At the rVV10 level, SNF in P-421c (at 2 GPa) shows a lowest zone-center optical phonon frequency (negative if imaginary) of 58.81 cm⁻¹.
According to rVV10, orthorhombic CuSn$_3$O$_4$ in Amm2 has a lowest zone-center optical phonon frequency (negative if imaginary) of 64.42 cm⁻¹.
According to r²SCAN, Ta5Zr in Cmmm (on the lattice of Ta5Nb) has a lowest zone-center optical phonon frequency (negative if imaginary) of 50.09 cm⁻¹.
According to GGA-PBEsol, rhombohedral MgBi$_2$HfO$_6$ in R3 has a lowest zone-center optical phonon frequency (negative if imaginary) of 75.13 cm⁻¹, a one-third of the trace of the high-frequency dielectric tensor of 5.817, a mean long-wavelength refractive index of 2.412 and an optical birefringence (extraordinary minus ordinary) of -0.069.
According to PET-OMat-S (machine-learned potential), LiScSn2O6 in R3 (-1.2% uniaxial strain along [0001]) has a lowest zone-center optical phonon frequency (negative if imaginary) of 153.2 cm⁻¹.
At the GGA-PBEsol level, trigonal TaV$_3$Si$_2$C$_2$ in P3m1 shows a lowest zone-center optical phonon frequency (negative if imaginary) of 111.7 cm⁻¹, an e-ph resistivity at 300 K (I ∥ ab) of 25.18 uOhm cm, a c-axis electron-phonon resistivity at 300 K of 37.46 uOhm cm, an EPC constant λ of 0.429 and a mean free path of electrons at 300 K of 5.696 nm.
At the GGA-PBEsol level, orthorhombic GaAl$_2$N$_3$ in Immm (under uniaxial strain of -0.8% in the [010] direction) shows a lowest zone-center optical phonon frequency (negative if imaginary) of 188.2 cm⁻¹, a lattice thermal conductivity at 300 K, averaged over x, y and z of 26.25 W/mK and a mean phonon thermal conductivity κ$_{ph}$ at 300 K, excluding phonon-isotope scattering of 26.43 W/mK.
At the GGA-PBEsol level, CaCo2O6 in P-31m (+2.25% uniaxial strain along [11-20]) shows a lowest zone-center optical phonon frequency (negative if imaginary) of 175.0 cm⁻¹.
According to r²SCAN, tetragonal WNi$_8$ in I4/mmm has a lowest zone-center optical phonon frequency (negative if imaginary) of 149.1 cm⁻¹.
According to HSE, trigonal In$_5$AlN$_3$P$_3$ in P3m1 has a lowest zone-center optical phonon frequency (negative if imaginary) of 36.28 cm⁻¹.
At the GGA-PBEsol level, PtNi3 in R-3m shows a lowest zone-center optical phonon frequency (negative if imaginary) of 77.86 cm⁻¹.
According to r²SCAN, PMCA copper zinc tin sulfide (under biaxial strain of -3.6% in the (001) plane) has a lowest zone-center optical phonon frequency (negative if imaginary) of 67.00 cm⁻¹.
According to PET-OMat-S (machine-learned potential), trigonal Pb$_4$Bi in P$\bar{3}$m1 has a lowest zone-center optical phonon frequency (negative if imaginary) of 16.11 cm⁻¹.
At the HSE level, rhombohedral YSnN$_2$ in R$\bar{3}$m shows a lowest zone-center optical phonon frequency (negative if imaginary) of 27.11 cm⁻¹.
According to HSE, hexagonal Ti$_6$ZnAs$_2$ in P$\bar{6}$2m has a lowest zone-center optical phonon frequency (negative if imaginary) of 126.7 cm⁻¹.
At the PET-OMAD-S (machine-learned potential) level, Hg5SeTe4 in I-4 shows a lowest zone-center optical phonon frequency (negative if imaginary) of 17.51 cm⁻¹.